Calculated properties

[DFT (r2SCAN)] Si8Ge5Sn3 (Cm), P substituting for Si (site 7 of 8), 1 in 16: density of states N(E) averaged over approximately E_F ± 0.4 eV = 0.186 states/eV per atom